RbLiTiF6 (space group P312) / DFT-PBEsol / low-frequency dielectric constant: 6
Y2MnFe3Ge4 (space group C222) / PBEsol+DMFT / largest long-lived d-shell local moment in the paramagnetic state: 2.335 μB / largest instantaneous d-shell moment m_inst: 2.825 μB
C8H20AuF6N4P (space group C2/m), at 1 GPa / HSE06+D3 (remark: doubtful) / me*: 1.74 mₑ
YbPd2Pt (space group P4/mmm), +1.6% biaxial strain in the (001) plane, other dimensions held / SCAN+rVV10 / electronic DOS in a window of about ±0.2 eV centered on the Fermi energy: 0.875 states/eV per atom / Fermi velocity averaged over the Fermi surface: 3.678 10⁵ m/s / elastic strain energy: 8.825 meV atom⁻¹ / mean in-plane stress (negative in compression): 4.846 GPa